First-principles data

Crystal & Space group & Functional & Remark & Top optical phonon [cm⁻¹] \\
\hline
cubic Au4In7Sb & P-43m & PET-OMAD-S (machine-learned potential) & without LO-TO splitting & 147 \\
tetragonal BeAg2GeS4 & I-4 & PET-MAD-S 1.6 (machine-learned potential) & without LO-TO splitting & 519 \\